At the PBEsol level, Ra2CaSeO6 (Fm-3m) (remark: doubtful) shows a directional harmonic mean hole mass ⟨1/mh*⟩⁻¹ of 2.155 m_e.
At the LAK level, ordered Ba0.5Sr0.5Se0.25Te0.75 (Cmmm) shows a directional harmonic mean hole mass ⟨1/mh*⟩⁻¹ of 0.520 m_e and an energy relative to the composition-weighted average of Ba4SeTe3 and Sr4SeTe3 in their Cmmm forms of 18.04 meV per atom.
According to PBEsol+D3, Zn4Sb3PI4 (Cm) has a directional harmonic mean hole mass ⟨1/mh*⟩⁻¹ of 0.234 m_e and an energy relative to the composition-weighted average of ZnSbI and ZnPI in their Cmcm forms of 4.510 meV per atom.
At the rVV10 level, a freestanding sheet of YSiTe3 (P-31m) (3 layers) shows a directional harmonic mean hole mass ⟨1/mh*⟩⁻¹ of 0.261 m_e.
According to TM, Sr3CaZr4O12 (P-42m) (remark: doubtful) has a directional harmonic mean hole mass ⟨1/mh*⟩⁻¹ of 1.091 m_e.
According to PBEsol, ordered Ba2NBr0.5I0.5 (C2/m) (remark: doubtful: it relaxed to a cell whose proportions differ from the given one's by over 8%) has a directional harmonic mean hole mass ⟨1/mh*⟩⁻¹ of 1.355 m_e.
According to PBEsol, NaCu3ZrTe2S2 (Cmm2) has a directional harmonic mean hole mass ⟨1/mh*⟩⁻¹ of 0.434 m_e, a Voigt–Reuss–Hill shear modulus of 21.99 GPa, a polycrystalline Young's modulus (Hill) of 56.64 GPa, a maximum zone-centre vibrational frequency of the computational cell of 431.5 cm⁻¹, a polycrystalline Poisson's ratio ν (Hill average) of 0.288 and a longitudinal acoustic velocity (polycrystalline average) of 3.803 km s⁻¹.
At the HSE12 level, platinum tin sulfide (PtSnS) (Pca21) (remark: doubtful) shows a directional harmonic mean hole mass ⟨1/mh*⟩⁻¹ of 0.474 m_e.
At the r2SCAN+D3(BJ)-ATM level, lutetium yttrium oxide (LuYO4) (Cm) shows a directional harmonic mean hole mass ⟨1/mh*⟩⁻¹ of 2.086 m_e.
At the PBEsol level, ordered Ba0.5Sr0.5InI3 (R3) shows a directional harmonic mean hole mass ⟨1/mh*⟩⁻¹ of 0.731 m_e, a Voigt–Reuss–Hill shear modulus of 2.66 GPa, a polycrystalline Young's modulus (Hill) of 7.52 GPa, a second-order elastic constant C11 of 19.79 GPa, a second-order elastic constant C12 of 15.45 GPa and a second-order elastic constant C13 of 12.58 GPa.
According to GAM, titanium manganese oxide (TiMn2O6) (P-31m) (remark: not the ground state) has a directional harmonic mean hole mass ⟨1/mh*⟩⁻¹ of 1.030 m_e and a largest on-site spin moment of 2.945 μB.
According to SOGGA, niobium vanadium oxide (NbV3O10) (Pm) has a directional harmonic mean hole mass ⟨1/mh*⟩⁻¹ of 2.318 m_e.
According to WC, lanthanum aluminum sulfide (LaAlS3) (R-3c) has a directional harmonic mean hole mass ⟨1/mh*⟩⁻¹ of 0.452 m_e and a maximum zone-centre vibrational frequency of the computational cell of 394.3 cm⁻¹.
At the r2SCAN+rVV10 level, ordered Ga0.6Al0.4P0.8Sb0.2 (Imm2) (remark: doubtful) shows a directional harmonic mean hole mass ⟨1/mh*⟩⁻¹ of 0.380 m_e.
According to r²SCAN, Li3WO3F3 (R3) has a directional harmonic mean hole mass ⟨1/mh*⟩⁻¹ of 3.425 m_e.
According to r2SCAN+rVV10, calcium zinc oxide (Ca4ZnO5) (I4) (remark: doubtful) has a directional harmonic mean hole mass ⟨1/mh*⟩⁻¹ of 2.353 m_e.
At the PBEsol level, InGaAl6Sb8 (Cm) shows a directional harmonic mean hole mass ⟨1/mh*⟩⁻¹ of 0.149 m_e and an energy relative to the composition-weighted average of InAl3Sb4 and GaAl3Sb4 in their P3m1 forms of -0.504 meV per atom.
According to TASK, a sheet of SnAt2 (P63mc) (2 layers) has a directional harmonic mean hole mass ⟨1/mh*⟩⁻¹ of 1.437 m_e.
At the r2SCAN+rVV10 level, GeBi2S2Te2 (R3m) shows a directional harmonic mean hole mass ⟨1/mh*⟩⁻¹ of 0.818 m_e.
At the PBEsol level, Tl2S2Te (Cmc21) (remark: doubtful: the gap is so narrow that the bands may be inverted) shows a directional harmonic mean hole mass ⟨1/mh*⟩⁻¹ of 1.434 m_e.
At the PBEsol level, Cs4AsP5 (Cm) shows a directional harmonic mean hole mass ⟨1/mh*⟩⁻¹ of 0.673 m_e and a maximum zone-centre vibrational frequency of the computational cell of 506.0 cm⁻¹.
At the r2SCAN+SOC level, Fr2HCl (R-3m) (remark: doubtful) shows a directional harmonic mean hole mass ⟨1/mh*⟩⁻¹ of 3.499 m_e.
According to PBEsol, ordered Cd0.25Zn0.75Se0.5Te0.5 (R3m) has a directional harmonic mean hole mass ⟨1/mh*⟩⁻¹ of 0.183 m_e, a Voigt–Reuss–Hill shear modulus of 22.13 GPa, a polycrystalline Young's modulus (Hill) of 58.32 GPa, a second-order elastic constant C11 of 87.32 GPa and a second-order elastic constant C12 of 37.40 GPa.
At the r²SCAN level, barium tantalum oxide (Ba2Ta2O7) (C2/m) (remark: doubtful) shows a directional harmonic mean hole mass ⟨1/mh*⟩⁻¹ of 2.576 m_e.